First-principles data

Compound & System & Method & Remark & I_IR per cell (E ⊥ surface) [km/mol] \\
\hline
α-cristobalite SiO₂(101) with a single-silanol density of 4.9 nm⁻² & band of the twist of CH2 bonded to two C (mixed with the bend of CH bonded to two C and Ir; the lower in wavenumber of 2 such; one mode per cell) at the reacting site after the step O-H* + Ir(MeCp)(chd) → O-Ir(chd)* + MeCpH (chd = 1,3-cyclohexadiene), 1.6 nm² per periodic cell & GGA-PBEsol & not checked against measurements; the product may have lower forms & 0.2 \\
(0001) face of beta-Si₃N₄ carrying 6.0 NH₂ sites and 6.0 NH sites per nm² & band of the scissor of NH2 bonded to Ru and Si (one mode per cell) at the reacting site after the step Ru(dmbd)(CO)3 → Ru(dmbd)(CO)2* + CO (dmbd = 2,3-dimethylbutadiene), 1.5 nm² per periodic cell & r2SCAN+rVV10 & not checked against measurements; the product may have lower forms & 3.0 \\
pristine Si(001)(2×1) & band of the wag of AsH2 bonded to Si (one mode per cell) at the reacting site after the step AsH3(g) → AsH2* + H* (at neighbouring atoms of two dimers in one row (bare Si and bare Ge)), 2.4 nm² per periodic cell & rev-vdW-DF2 & not checked against measurements; the product may have lower forms & 5.0 \\
amorphous HfO₂ surface carrying 6.7 × 10¹⁴ OH/cm² & band of the Si-O stretch of O bonded to Hf and Si (one mode per cell) at the reacting site after the step O-H* + SiMe3(NMe2) → O-SiMe3* + HNMe2, 1.2 nm² per periodic cell & r2SCAN+rVV10 & not checked against measurements; one small patch, and a learned potential made the glass; the product may have lower forms & 240 \\
pristine Ge(001)(2×1) & band of the rock of SiH2 bonded to Ge and Si (mixed with the rock of SiH3 bonded to Si; one mode per cell) at the reacting site after the step Si2H6(g) → Si2H5* + H* (at neighbouring atoms of two dimers in one row (bare Ge and bare Ge)), 2.6 nm² per periodic cell & rev-vdW-DF2 & not checked against measurements; the product may have lower forms & 0.2 \\
amorphous InGaZnO₄ surface carrying 6.9 × 10¹⁴ OH/cm² & band of the rock of CH2 bonded to C and N (mixed with the rock of CH3 bonded to C; the higher in wavenumber of 2 such; one mode per cell) at the reacting site before the step O-SiH2(NEt2)* + H2O → O-SiH2(OH)* + HNEt2 (earlier: SiH2(NEt2)2 binds at O-H and loses NEt2 as HNEt2), 1.2 nm² per periodic cell & rev-vdW-DF2 & not checked against measurements; one small patch, and a learned potential made the glass & 1.9 \\
hydroxylated α-Al₂O₃(0001) (15.3 bridging OH/nm²) & band of the bend of OH bonded to two Al and Ti (the 2nd highest in wavenumber of 4 such; one mode per cell) at the reacting site after the step O-SiMe3* + TiCl4 → O-TiCl3* + SiMe3Cl (earlier: SiMe3(NMe2) binds at O-H and loses NMe2 as HNMe2), 1.4 nm² per periodic cell & GGA-PBEsol & not checked against measurements; the product may have lower forms & 44 \\
clean Ru(0001) surface & band of the rock of CH3 bonded to three Ru (the higher in wavenumber of 2 such; one mode per cell) at the reacting site after the step OMe* → O* + CH3* (earlier: OMe is adsorbed alone), 1.0 nm² per periodic cell & r2SCAN+rVV10 & not checked against measurements; the product may have lower forms & 0.0 \\
clean Cu(100) surface & band of the rock of CH3 bonded to N (the 3rd highest in wavenumber of 4 such; one mode per cell) at the reacting site after the step SiMe3(NMe2) → SiMe3* + NMe2*, 1.0 nm² per periodic cell & GGA-PBEsol & not checked against measurements; the product may have lower forms & 0.0 \\